{"formula": "zinc-blende GaN", "sg": "F-43m", "case": "-2.4% biaxial strain in the (001) plane", "xc": "Stillinger-Weber (force field)", "energy relative to the unstrained structure [meV/atom]": 13.95, "mean biaxial stress (tension positive) [GPa]": -8.311}